Calculated properties

MoPd4Pt in P2/m | r2SCAN meta-GGA (remark: metallic, and in good metals electrons carry most of the heat) | K/μ: 2.77 | longitudinal sound velocity: 4.93 km/s | S-wave velocity VS: 2.43 km/s | average sound speed v_avg: 2.73 km/s | θ_Debye: 330 K | lower limit of lattice thermal conductivity: 0.90 W m⁻¹ K⁻¹
MgAl2O4 in P3m1 | r2SCAN meta-GGA | K/μ: 1.79 | longitudinal sound velocity: 9.84 km/s | S-wave velocity VS: 5.57 km/s | average sound speed v_avg: 6.19 km/s | θ_Debye: 873 K | lower limit of lattice thermal conductivity: 2.6 W m⁻¹ K⁻¹ [observed: MgAl2O4 (Fd-3m): Debye temperature = 863 K (298 K, from elastic constants); MgAl2O4 (spinel, Fd-3m): longitudinal speed of sound = 9.776 km/s (single crystal, 298 K, Hill average from single-crystal elastic constants, ultrasonic pulse), transverse speed of sound = 5.65 km/s (isotropic polycrystalline average)]
MgTiSn(PO4)3 in R3c | r2SCAN+U | K/μ: 2.36 | longitudinal sound velocity: 7.65 km/s | S-wave velocity VS: 3.98 km/s | average sound speed v_avg: 4.46 km/s | θ_Debye: 571 K | lower limit of lattice thermal conductivity: 1.6 W m⁻¹ K⁻¹
MnIn₂F₈ in C2/m | r2SCAN+U | K/μ: 2.60 | longitudinal sound velocity: 5.06 km/s | S-wave velocity VS: 2.55 km/s | average sound speed v_avg: 2.86 km/s | θ_Debye: 358 K | lower limit of lattice thermal conductivity: 1.0 W m⁻¹ K⁻¹
Sr₅In₂N₄ in Cmce | r2SCAN meta-GGA (remark: metallic, and in good metals electrons carry most of the heat) | K/μ: 1.53 | longitudinal sound velocity: 4.72 km/s | S-wave velocity VS: 2.79 km/s | average sound speed v_avg: 3.09 km/s | θ_Debye: 327 K | lower limit of lattice thermal conductivity: 0.72 W m⁻¹ K⁻¹
C10H8CoN2O6V2 in P-1 | r2SCAN+rVV10 | K/μ: 2.34 | longitudinal sound velocity: 4.40 km/s | S-wave velocity VS: 2.30 km/s | average sound speed v_avg: 2.57 km/s | θ_Debye: 345 K | lower limit of lattice thermal conductivity: 1.0 W m⁻¹ K⁻¹
C₁₄H₁₀N₂O in P1̄ | r2SCAN+rVV10 | K/μ: 2.74 | longitudinal sound velocity: 3.75 km/s | S-wave velocity VS: 1.86 km/s | average sound speed v_avg: 2.08 km/s | θ_Debye: 293 K | lower limit of lattice thermal conductivity: 0.93 W m⁻¹ K⁻¹
K₂S₂O₇ in C2/c | r2SCAN meta-GGA | K/μ: 2.12 | longitudinal sound velocity: 4.11 km/s | S-wave velocity VS: 2.21 km/s | average sound speed v_avg: 2.47 km/s | θ_Debye: 299 K | lower limit of lattice thermal conductivity: 0.78 W m⁻¹ K⁻¹
CaCrAl₁₁ in C2/m | r2SCAN meta-GGA (remark: metallic, and in good metals electrons carry most of the heat) | K/μ: 1.61 | longitudinal sound velocity: 7.05 km/s | S-wave velocity VS: 4.11 km/s | average sound speed v_avg: 4.56 km/s | θ_Debye: 527 K | lower limit of lattice thermal conductivity: 1.3 W m⁻¹ K⁻¹
PtSeS in P2₁/m | r2SCAN+rVV10 | K/μ: 1.48 | longitudinal sound velocity: 3.23 km/s | S-wave velocity VS: 1.93 km/s | average sound speed v_avg: 2.13 km/s | θ_Debye: 234 K | lower limit of lattice thermal conductivity: 0.53 W m⁻¹ K⁻¹
La8Co2C in C2/m | r2SCAN meta-GGA (remark: metallic, and in good metals electrons carry most of the heat) | K/μ: 2.14 | longitudinal sound velocity: 2.35 km/s | S-wave velocity VS: 1.26 km/s | average sound speed v_avg: 1.41 km/s | θ_Debye: 135 K | lower limit of lattice thermal conductivity: 0.28 W m⁻¹ K⁻¹
Pt₃Si₂ in Cmcm | r2SCAN meta-GGA (remark: metallic, and in good metals electrons carry most of the heat) | K/μ: 3.33 | longitudinal sound velocity: 4.64 km/s | S-wave velocity VS: 2.15 km/s | average sound speed v_avg: 2.42 km/s | θ_Debye: 292 K | lower limit of lattice thermal conductivity: 0.82 W m⁻¹ K⁻¹